DFT results

Compound	System	Theory	Remark	Result
an isolated pair of neutral F and Si atoms	lowest electronic state found, head-on collision, by centre-of-mass energy	scalar-relativistic r2SCAN	not checked against measurements	minimum internuclear distance at a collision energy of 1 eV 1.182 angstrom; minimum internuclear distance at a collision energy of 3 eV 1.147 angstrom; minimum internuclear distance at a collision energy of 10 eV 1.063 angstrom; minimum internuclear distance at a collision energy of 30 eV 0.935 angstrom; minimum internuclear distance at a collision energy of 100 eV 0.749 angstrom; minimum internuclear distance at a collision energy of 300 eV 0.522 angstrom
isolated neutral F–K atom pair	lowest electronic state found, head-on collision, by centre-of-mass energy	scalar-relativistic PBE0	not checked against measurements	minimum internuclear distance at a collision energy of 1000 eV 0.3658 angstrom; minimum internuclear distance at a collision energy of 3000 eV 0.2242 angstrom